Calculated properties

- tetragonal Mg4 Se1 Te4 Zn1 [I-4m2], fixed Cd4ZnSeTe4 cell: GGA-PBEsol elastic tensor component C33 47.77 GPa, elastic tensor component C44 18.82 GPa, Hill-averaged Poisson ratio 0.324, polycrystalline P-wave velocity 3.737 km/s, polycrystalline transverse sound velocity 1.907 km/s, Debye temperature from elastic wave velocities 201.0 K
- tetragonal Cl6 K1 Rb1 Ti1 [I-4], fixed RbKZrCl6 cell: r2SCAN meta-GGA elastic tensor component C33 9.75 GPa, elastic tensor component C44 3.21 GPa, Hill-averaged Poisson ratio 0.277, polycrystalline P-wave velocity 2.281 km/s, polycrystalline transverse sound velocity 1.268 km/s, Debye temperature from elastic wave velocities 136.4 K